Computed values

r2SCAN gives Ba<sub>2</sub>TiFeO<sub>6</sub> in No. 225 a magnetization M of 0.4 μB per atom.